First-principles data

| crystal | system | functional | remark | result |
|---|---|---|---|---|
| a 2-atom Sn cluster on bare AlN(10-10) | lowest flat-lying form | r2SCAN+rVV10 | - | min. d(Sn–Sn), intracluster 2.92 Å; d_min(N_surf) 2.26 Å; net Bader charge of the cluster 0.08 e; net Hirshfeld spin moment of the cluster 0.0 μB; binding energy of the cluster to the surface, relative to the free cluster in the same frozen geometry (positive if bound) 3.83 eV |
| Sn_3 cluster on graphene | lowest-energy 2D structure, lying flat | r2SCAN+rVV10 | - | min. d(Sn–Sn), intracluster 2.83 Å; d_min(C_surf) 3.66 Å; net Bader charge of the cluster 0.06 e; net Hirshfeld spin moment of the cluster 2.0 μB; binding energy of the cluster to the surface, relative to the free cluster in the same frozen geometry (positive if bound) 0.47 eV |
| supported Sn_4 cluster on bare TiN(100) | lowest in energy among the heaped or upright isomers | r2SCAN+rVV10 | - | min. d(Sn–Sn), intracluster 2.80 Å; d_min(N_surf) 2.64 Å; net Bader charge of the cluster -0.68 e; net Hirshfeld spin moment of the cluster 0.0 μB; binding energy of the cluster to the surface, relative to the free cluster in the same frozen geometry (positive if bound) 3.64 eV |
| Sn 6-atom cluster on α-cristobalite SiO2(101) with 4.9 F per square nanometre | lowest-energy 2D structure, lying flat | r2SCAN+rVV10 | the flat form isn't level | min. d(Sn–Sn), intracluster 2.73 Å; d_min(F_surf) 3.24 Å; net Bader charge of the cluster 0.16 e; net Hirshfeld spin moment of the cluster 0.0 μB; binding energy of the cluster to the surface, relative to the free cluster in the same frozen geometry (positive if bound) 0.63 eV |
| a 6-atom Sn cluster on Mo(110) | lowest flat-lying form | r2SCAN+rVV10 | - | min. d(Sn–Sn), intracluster 2.97 Å; d_min(Mo_surf) 2.74 Å; net Bader charge of the cluster -0.39 e; net Hirshfeld spin moment of the cluster 0.0 μB; binding energy of the cluster to the surface, relative to the free cluster in the same frozen geometry (positive if bound) 16.79 eV |
| tin cluster containing 5 atoms, supported on ruthenium(0001) | lowest-energy 2D structure, lying flat | r2SCAN+rVV10 | - | min. d(Sn–Sn), intracluster 3.06 Å; d_min(Ru_surf) 2.66 Å; net Bader charge of the cluster 1.37 e; net Hirshfeld spin moment of the cluster 0.0 μB; binding energy of the cluster to the surface, relative to the free cluster in the same frozen geometry (positive if bound) 15.72 eV |
| a 5-atom Sn cluster on bare tetragonal W2N(001), of the β-Mo2N type | lowest flat-lying form | GGA-PBEsol | the surface is metastable, as it has a lower form; the flat form isn't level | min. d(Sn–Sn), intracluster 2.94 Å; d_min(W_surf) 2.84 Å; net Bader charge of the cluster -0.11 e; net Hirshfeld spin moment of the cluster 0.0 μB; binding energy of the cluster to the surface, relative to the free cluster in the same frozen geometry (positive if bound) 14.82 eV |
| cluster of 4 Sn atoms on the clean (100) surface of distorted cubic TaN | lowest in energy among the heaped or upright isomers | GGA-PBEsol | a soft, vacancy-free slab, unlike the real crystal | min. d(Sn–Sn), intracluster 2.83 Å; d_min(Ta_surf) 2.85 Å; net Bader charge of the cluster -0.54 e; net Hirshfeld spin moment of the cluster 0.0 μB; binding energy of the cluster to the surface, relative to the free cluster in the same frozen geometry (positive if bound) 5.16 eV |